r²SCAN+rVV10 gives the reaction O-SiH2(NEt2)* + OH → O-SiH(NEt2)(OH)* + H (ligand's substitution by a radical; following O-H* + SiH2(NEt2)2 → O-SiH2(NEt2)* + HNEt2; the grafted Si is bonded to one O of the surface) on SiO2(101) surface (α-cristobalite) bearing 4.9 OH/nm² as single silanols (1.63 nm² cell) a difference in zero-point energy between the separated products and the separated reactants (products minus reactants) of -0.06 eV. r²SCAN+rVV10 predicts that the etch step *WF5 + *F → WF6(g) (the W is an adatom, and takes F from the terrace) on W(110) with 3.5×10¹⁴ F/cm² on its terrace (1.13 nm² cell) has a ZPE(separated products) − ZPE(reactants) of 0.02 eV. r²SCAN+rVV10 gives the reaction Ti(NMe2)4 → Ti(NMe2)3* + NMe2* (dissociative adsorption) on bare Nb(110) facet (1.23 nm² cell) a zero-point energy correction to the reaction energy from the separated reactants to the product of -0.05 eV. r²SCAN+rVV10 gives the reaction La-O + NH3 → La-NH2 + H-O of one molecule with one La-O bond in La2Si2O7 with an amorphous structure (at one 2.64 Å bond picked as typical, with the attacked La bonded to 8 O, and the leaving O to 1 Si and 3 La at angles of 94°, 98° and 113° to the bond) (remark: a learned potential made the glass; other bonds change too; the attacked bond doesn't fully break) a zero-point vibrational energy correction to the reaction energy (isolated molecule and bare glass as reactants) of 0.05 eV. r²SCAN+rVV10 predicts that the etch step *RuI + *I → RuI2(g) (the Ru is an adatom, and takes I from the terrace) on Ru(0001) with 4.0×10¹⁴ I/cm² on its terrace (1.01 nm² cell) (remark: the open-shell product is less sure) has a ZPE(separated products) − ZPE(reactants) of -0.03 eV. r²SCAN+rVV10 gives the reaction Sn-O + HBr → Sn-Br + H-O of one molecule with one Sn-O bond in SnO2 with an amorphous structure (at one 2.04 Å bond picked for a low transition state, with the attacked Sn bonded to 6 O, and the leaving O to 3 Sn at angles of 100° and 121° to the bond) (remark: a learned potential made the glass; other bonds change too; the molecule splits at another bond first; the attacked bond doesn't fully break) a zero-point vibrational energy correction to the reaction energy (isolated molecule and bare glass as reactants) of 0.14 eV. r²SCAN+rVV10 gives the reaction Al-O + HF → Al-F + H-O of one molecule with one Al-O bond in MgAl2O4 with an amorphous structure (at one 1.77 Å bond picked as typical, with the attacked Al bonded to 4 O, and the leaving O to 1 Al and 3 Mg at angles of 104°, 115° and 128° to the bond) (remark: a learned potential made the glass; other bonds change too; the molecule falls apart with no barrier; the attacked bond doesn't fully break) a zero-point vibrational energy correction to the reaction energy (isolated molecule and bare glass as reactants) of 0.13 eV. r²SCAN+rVV10 gives the reaction Si-N + HBr → Si-Br + H-N of one molecule with one Si-N bond in amorphous Hf2Si2O5N2 (at one 1.75 Å bond picked for a low transition state and as typical, with the attacked Si bonded to 2 O and 2 N, and the leaving N to 3 Si at angles of 110° and 120° to the bond) (remark: a learned potential made the glass; other bonds change too; the attacked bond doesn't fully break) a zero-point vibrational energy correction to the reaction energy (isolated molecule and bare glass as reactants) of 0.17 eV. r²SCAN+rVV10 gives the etch step (*N)2SiF2 + HCl(g) → (*N)SiClF2 + *NH (HCl breaking the Si-N back bond; once the site has reacted with 1 HF) on amorphous Si3N4 with 4.3 NH2 and 4.3 NH per nm² (at the Si that starts bonded to F at 1.59, F at 1.60, N at 1.71 and N at 1.73 Å, whose 1.71 Å bond breaks, 1.16 nm² cell) (remark: its edge-sharing tetrahedra may be unusually reactive; one patch of a glass that a learned potential made; one site of one small amorphous model; the surface is metastable, as it has a lower form) a ZPE correction to the reaction energy (separated reactants → product) of 0.15 eV. r²SCAN+rVV10 gives the reaction Cl* + H* → HCl(g) (recombinative desorption) at two top atoms that face each other across a trough (Ga-Cl and As-H) on otherwise unpassivated GaAs(110) surface (1.35 nm² cell) a ΔE_ZPE of the reaction, with the products at infinite separation of -0.05 eV. r²SCAN+rVV10 predicts that the etch step (*NH)(*O)SiF2 + HF(g) + H2O(g) → (*NH)SiF3 + *OH + H2O(g) (HF breaking the Si-O back bond, with H2O as the proton's relay; once the site has reacted with 1 HF) on Si2N2O (amorphous, surface groups per nm²: 1.7 NH2, 3.4 OH, 3.4 NH) (at the Si that starts bonded to F at 1.58, F at 1.60, O at 1.62 and N at 1.68 Å, whose 1.62 Å bond breaks, 1.18 nm² cell) (remark: its edge-sharing tetrahedra may be unusually reactive; one patch of a glass that a learned potential made; one site of one small amorphous model; the surface is metastable, as it has a lower form) has a zero-point correction ΔE_ZPE to the energy of reaction from isolated reactants to isolated products of 0.09 eV. r²SCAN+rVV10 predicts that the reaction O-H* + Zr(NMe2)4 → O-Zr(NMe2)3* + HNMe2 (first ligand exchange) on hydroxylated monoclinic HfO2(001), with 7.6 bridging OH per nm² (1.06 nm² cell) has a ΔZPVE from isolated reactants to isolated products of 0.00 eV. r²SCAN+rVV10 gives the etch step SOCl2(g) → 2 Cl (each on 1 Ti) + SO (on 2 O and 1 Ti) (SOCl2 breaking its S-Cl bond) on bare tetragonal SrTiO3(001), TiO2-ended (1.21 nm² cell) a zero-point energy correction to the reaction energy, from separated reactants to product of 0.09 eV. r²SCAN+rVV10 predicts that the etch step (*Ge)GeBr3 + Br2(g) → *GeBr + GeBr4(g) (Br2 breaking the last Ge-Ge back bond) on H-terminated Ge(111) (one H per surface Ge atom) (1.25 nm² cell) has a zero-point correction ΔE_ZPE to the energy of reaction from isolated reactants to isolated products of 0.02 eV. r²SCAN+rVV10 gives the reaction Si-C + HBr → Si-Br + H-C of one molecule with one Si-C bond in amorphous silicon oxycarbide with 9% C and no H (modelled as Si42C10O64) (at one 1.89 Å bond picked as typical, with the attacked Si bonded to 3 O and 1 C, and the leaving C to 4 Si at angles of 107°, 114° and 117° to the bond) (remark: the glass is a bond-switching model; the molecule splits at another bond first) a zero-point vibrational energy correction to the reaction energy (isolated molecule and bare glass as reactants) of 0.16 eV. r²SCAN+rVV10 predicts that the etch step (*O)(*Si)(*SiF)SiF + F(g) → (*O)(*SiF)SiF2 + *Si• (F• breaking the Si-Si back bond; O inserted in one of its back bonds) on Si(100)-(2×1), with one F on each dimer atom (1.18 nm² cell) (remark: its electronic state is in doubt) has a zero-point energy correction to the reaction energy, from separated reactants to product of 0.06 eV.